Simulation summary

Within PBEsol, the band of the symmetric Si-C stretch of CH3 bonded to Si (one mode per cell) at the reacting site after the step Hf-O-H* + SiMe3(NMe2) → Hf-O-SiMe3* + HNMe2 (earlier: HfCl4 binds at O-H and loses Cl as HCl, then H2O replaces the grafted group's Cl with OH, releasing HCl (three times)) on alpha-cristobalite SiO₂ (101) surface carrying 4.9 × 10¹⁴ single silanols/cm² (1.6 nm² supercell) (remark: such values missed their lab check in r2SCAN+rVV10; another conformer than in r2SCAN+rVV10; the product may have lower forms) is found to have an ω_harm of 621 cm-1.